First-principles data

With r2SCAN meta-GGA, we obtain for a Ga atom (bonded to 4 O; 2.54 Å from the defect) at interstitial H (charge -1; as a hydroxyl; nearest metals Ga at 2.5 Å, Ga at 2.5 Å, Ga at 2.8 Å, In at 2.8 Å and In at 3.0 Å) in amorphous In-Ga-Zn-O (In:Ga:Zn = 1:2:1) (remark: not checked against measurements; a learned potential made the glass; it may ionize in a larger cell; metals trap two of the electrons, and in HSE06 such forms are almost never as stable as charge +1; includes a lasting rearrangement of the glass; without the cell's charged background, about 0.2 eV higher per unit of positive charge; with the core hole its sign may differ) an initial-state Ga 1s binding energy relative to the average for gallium in the defect-free film of 0.25 eV and a defect-induced initial-state shift in the Ga 1s binding energy of the same atom of 0.20 eV. Calculations on a Ga atom (bonded to 5 O; 3.41 Å from the defect) at an O vacancy with two H 3.5 and 4.1 Å away (charge 0; as two H on metals; the missing O was bonded to 1 In and 2 Ga; the metals nearest to the vacant site are Ga at 2.0 Å, In at 2.0 Å, Ga at 2.3 Å, In at 3.0 Å and In at 3.5 Å) in amorphous InGaO_x (In/Ga = 1/2) with r2SCAN meta-GGA (remark: not checked against measurements; a learned potential made the glass; with the core hole its sign may differ) yield an initial-state Ga 1s binding energy relative to the average for gallium in the defect-free film of 0.07 eV and a defect-induced initial-state shift in the Ga 1s binding energy of the same atom of -0.02 eV. With r2SCAN meta-GGA, we obtain for a Ga atom (bonded to 5 O; 3.78 Å from the defect) at an O vacancy (charge 0; the missing O was bonded to 1 In and 2 Ga; nearest metals In at 1.4 Å, Ga at 1.5 Å, Ga at 2.5 Å, In at 3.4 Å and Ga at 3.6 Å) in amorphous InGaO_x (In/Ga = 1/5) (remark: not checked against measurements; a learned potential made the glass; with the core hole its sign may differ) an initial-state Ga 1s binding energy relative to the average for gallium in the defect-free film of -0.06 eV and a defect-induced initial-state shift in the Ga 1s binding energy of the same atom of -0.12 eV. With r2SCAN meta-GGA, we obtain for a Ga atom (bonded to 4 O and 1 H; to 4 O without the defect; 1.79 Å from the defect) at an O vacancy holding one H (charge -1; as H on metal; the missing O was bonded to 3 Ga; nearest metals Ga at 1.8 Å, Ga at 1.8 Å, Ga at 2.5 Å, Ga at 3.4 Å and Ga at 3.7 Å) in amorphous Ga-Zn oxide (Ga:Zn = 5:1) (remark: not checked against measurements; a learned potential made the glass; metals trap two of the electrons; without the cell's charged background, about 0.2 eV higher per unit of positive charge; with the core hole its sign may differ) an initial-state Ga 1s binding energy relative to the average for gallium in the defect-free film of 0.18 eV and a defect-induced initial-state shift in the Ga 1s binding energy of the same atom of 0.30 eV.